First-principles data

With PET-MAD-S 1.6 (machine-learned potential), we obtain for RbLi2SbBr6 [R-3, rhombohedral] ((0001)-plane biaxial strain: -1.6%) an energy relative to the unstrained cell of 1.950 meV/atom and a mean in-plane stress, positive in tension of -0.576 GPa.
Calculations on W2CrSe4Te2 [P3m1, trigonal] (uniaxial [0001] strain of -3.6%) with HSEsol (remark: not the ground state; doubtful) yield a theoretical smallest direct gap of 1.168 eV.
Calculations on MgScCu3Ag [R3m, rhombohedral] with PET-OMAD-S (machine-learned potential) yield a volume of 15.2 Å³ per atom.
Calculations on HfCo2Ga [Fm-3m] with RPA@PBEsol (remark: doubtful: it includes the strain energy of another functional's geometry) yield an energy of formation of -0.44 eV per atom.
With DFT-PBEsol, we obtain for K6O2Te [P-31m, trigonal] (remark: doubtful) a mean electronic relative permittivity of 3.472 and a long-wavelength refractive index (mean over directions) of 1.863.
Calculations on CsNaZrF6 [P312] with WC (remark: doubtful: it includes the strain energy of another functional's geometry) yield an energy of formation of -3.41 eV per atom.
With DFT-r2SCAN, we obtain for Al7P3As3Sb [R3m, rhombohedral] a density of 3.283 g/cm³, a mean distance to the nearest neighbour of 2.422 Å, a lattice constant a of 4.001 Å, a lattice constant c of 68.77 Å and a mean distance from the Al site to its 4 nearest neighbours of 2.454 Å.
Calculations on Ga2Al3N5 [I4/mmm, tetragonal] (+1.2% shear, axes [110] and [001]) with DFT-PBEsol yield an energy relative to the unstrained cell of 1.037 meV/atom and a shear stress of 3.162 GPa.
Calculations on Ga5P2As2Sb [R3m] (at 3 GPa) with DFT-r2SCAN yield a theoretical band gap of 0.29 eV.
With r2SCAN+D3(BJ), we obtain for InSbSeTe2 [C2/m, monoclinic] ([010] axis strained by +3%, remaining dimensions unchanged) (remark: without LO-TO splitting) a top optical phonon of 181 cm⁻¹.
Calculations on HfPt2Cu [P4/mmm, tetragonal] with DFT-HSE06 yield a theoretical band gap of 0.00 eV.
With DFT-HSE06, we obtain for Mg4Cu3Ga [P4/mmm, tetragonal] (in the Mg4Au3Ga lattice) (remark: doubtful) a density of states within about 0.2 eV of the Fermi level of 0.311 states/eV per atom.
With DFT-r2SCAN, we obtain for η-AuSn4 [Ccce, orthorhombic] ([100] axis strained by +3%, remaining dimensions unchanged) (remark: without LO-TO splitting) a top optical phonon of 125 cm⁻¹.
Calculations on Al3AsSb2 [I-4m2] (-1.5% uniaxial strain along [001]) with DFT-PBEsol yield an energy relative to the unstrained cell of 1.080 meV/atom and a uniaxial stress, positive in tension of -0.817 GPa.
Calculations on Cs2GeP2 [Ibam, orthorhombic] ((100)-plane biaxial strain: -3.6%, cell clamped out of plane) with DFT-HSE06 (remark: without LO-TO splitting) yield a top optical phonon of 385 cm⁻¹.
Calculations on Ta2Zr2GeSi [P4mm, tetragonal] with HISS+SOC yield a theoretical band gap of 0.00 eV.
Calculations on YAu4 [I4/mmm] with vdW-DF-cx yield a density of states within about 0.2 eV of the Fermi level of 0.376 states/eV per atom.
Calculations on sodium metazirconate [C2/c, monoclinic] (in the Na2TiO3 lattice) with DFT-PBEsol yield a static permittivity of 6.5.
Calculations on Li2LaYTe4 [P2/m] with AM05 yield a volume of 29.1 Å³ per atom.
With SOGGA, we obtain for RuRh4Al5 [P4/mmm, tetragonal] (in the RuCo4Al5 lattice) a density of states within about 0.2 eV of the Fermi level of 0.203 states/eV per atom.
With SevenNet-0 (machine-learned potential), we obtain for V3Rh2Pt [P4/mmm] a shear modulus (Hill average) of 47.26 GPa, a Young's modulus (Hill average) of 133.0 GPa, an elastic constant C11 of 322.7 GPa, an elastic constant C12 of 165.9 GPa, an elastic constant C13 of 220.2 GPa and an elastic constant C33 of 309.9 GPa.
Calculations on WIn2SbO8 [Cmmm, orthorhombic] with DFT-r2SCAN yield an energy of formation of -1.88 eV per atom.
Calculations on Sr2Sc3InO8 [Cm, monoclinic] ((100)-plane biaxial strain: +0.75%) with SevenNet-0 (machine-learned potential) (remark: without LO-TO splitting) yield a top optical phonon of 622 cm⁻¹.
With DFT-r2SCAN, we obtain for MnAu2 [I4/mmm, tetragonal] a net moment of 1.40 μB per atom. Experimentally, MnAu2 (I4/mmm) has a saturation moment per atom of 1.13 μB (tetragonal, in a saturating field, field-induced ferromagnetic state, fields up to 300 kOe, pulsed-field magnetization).